* Fe2Co3Ga (space group P-62m): r2SCAN meta-GGA net moment 1.72 μB per atom
* Y2FeSi2 (space group C2/m, #12): r2SCAN meta-GGA density 4.95 g/cm³, energy above competing phases 23 meV/atom, cohesive energy 5.15 eV/atom, states at Fermi level 0.41 per eV per atom
* Sr2IrGa (space group R3m, #160): r2SCAN meta-GGA energy of formation -0.51 eV per atom
* NdRh2Al10 (space group Cmcm, #63): r2SCAN, from the Fermi surface mean plasma frequency 2.72 eV
* Fe5Sn (space group Cmmm): r2SCAN+rVV10 width of the hyperbolic range of photon energy 0.00 eV, chroma C* 2, lightness L* 77, redness a* 2, yellowness b* 1, least plasma energy over polarisations 5.29 eV
* LaBi3Te6(100) surface (space group P21/m, #11): r2SCAN+rVV10 surface energy 0.38 J/m²
* Bi4AsTe7 (space group P-3m1): rev-vdW-DF2 density 7.50 g/cm³, energy above competing phases 47 meV/atom, states at Fermi level 0.39 per eV per atom
* Li4NiFe3(PO4)4 (space group Pm): HSE06, on the structure from r2SCAN+U electronic permittivity 2.93
* BaSr2MgSi2O8 (space group P-3m1): r2SCAN meta-GGA energy of formation -3.27 eV per atom
* BaMn2O4 (space group Pbcn, #60): r2SCAN meta-GGA largest atomic moment 3.11 μB, magnetisation 0.00 T, lead of parallel spins over the best other order -119 meV per magnetic atom
* ZrCuSiAs-type LaZnAsO (space group P4/nmm), temperature: 300, bands: hse06, carriers: electrons, doping: 19: phonons at Γ and the response to a field (r2SCAN) static permittivity, as AMSET was given it 24.1, polar phonon's effective energy 33 meV
* Ba(O2)3 (space group C2/c): HSE06 hybrid DFT theoretical band gap 1.23 eV
* TiWTc2 (space group Fm-3m, #225): r2SCAN meta-GGA shear modulus 141 GPa, Young's modulus 361 GPa
* GeSiTe3 (space group P-31m, #162): r2SCAN+rVV10 bulk modulus 31 GPa
* FeCo(01-12) surface (space group R-3m, #166): r2SCAN meta-GGA surface energy 2.28 J/m²
* Na7BiO6 (space group R3, #146): r2SCANh (remark: without LO-TO splitting) top optical phonon 560 cm⁻¹